Simulation summary

GGA-PBEsol run on NbLiCu4 (F-43m) finished: Drude plasma energy (mean over directions) = 3.053 eV, resistivity times mean free path, ρλ (mean over directions) = 14.90 10⁻¹⁶ Ω m², Poisson's ratio (Hill average) = 0.307, longitudinal speed of sound in a polycrystal = 5.429 km/s, transverse speed of sound in a polycrystal = 2.865 km/s, elastic Debye temperature = 406.4 K
r²SCAN run on In5PSb4 (R3m), +3% biaxial strain in the (0001) plane, other dimensions held finished: mean distance to the nearest neighbour = 2.801 Å, shortest distance from In to its first shell of neighbours = 2.586 Å, longest distance from In to its first shell of neighbours = 2.877 Å
DFT-LDA run on Ba2HFI2 (P-4m2), +0.8% uniaxial strain along [110] finished: energy relative to the unstrained cell = 0.269 meV/atom, uniaxial stress, positive in tension = 0.466 GPa
r²SCAN+rVV10 run on chalcopyrite CdSiAs2 (I-42d), +1.5% shear strain between [110] and [001] finished: energy relative to the unstrained cell = 0.791 meV/atom, shear stress = 0.712 GPa
DD-PBE0 run on SiSe2 (silicon diselenide) (Ibam, no. 72), constrained to the SiS2 lattice finished: calculated band gap = 2.90 eV; vs expt.: unstrained SiSe2 (phase not stated): band gap 2.4 eV
DD-RSH-CAM run on AlAsIn2P2 (I-4m2, no. 119) finished: calculated band gap = 1.59 eV
PBEsol+SOC run on Cu2MoBr6 (R-3), -1.2% biaxial strain in the (0001) plane finished: net magnetic moment = 0.22 μB/atom
GGA-PBEsol run on Al4PAs2Sb (I-4) finished: hole mass (harmonic mean over directions) = 0.247 m_e, shear modulus (Hill average) = 37.61 GPa, Young's modulus (Hill average) = 95.66 GPa, elastic constant C11 = 104.4 GPa, elastic constant C12 = 52.64 GPa, elastic constant C13 = 52.80 GPa